DFT results

Calculations on cubic NbMo4Co (No. 216) with PBEsol (remark: not the ground state) yield a total magnetic moment per atom of 0.36 Bohr magnetons per atom.

With PBEsol, we obtain for monoclinic Hg3HfSe2Br6 (No. 14) an average volume per atom of 29.7 Å^3/atom.

With TM, we obtain for Ti8C2N3 (C2/m) (remark: doubtful: it includes the strain energy of another functional's geometry) a formation energy from the elements of -1.28 eV atom⁻¹.

Calculations on hexagonal TiPd7 (No. 187) with r²SCAN+rVV10 yield a mean density of states in a window of roughly ±0.2 eV centred on EF of 1.016 states/eV per atom.

Calculations on tetragonal Ti4CoCu8Al3 (No. 123) (at 8 GPa) with PBEsol+SOC yield a total magnetic moment per atom of 0.20 Bohr magnetons per atom.

With LDA, we obtain for tetragonal PdNiSi2 (No. 99) a mean density of states in a window of roughly ±0.2 eV centred on EF of 0.287 states/eV per atom and a ⟨vF⟩ of 6.196 10⁵ m/s.

Calculations on tetragonal Zr6MnNi (No. 139) with MACE-MPA-0 (machine-learned potential) (remark: without LO-TO splitting) yield a highest Γ-point phonon frequency of 154 cm-1.

In the lab, Mo3Ge (Pm-3n) shows a band gap of 0 eV (A15, a metal, no gap). With LDA, we obtain for A15 Mo3Ge (Pm-3n) a calculated energy gap of 0.00 eV.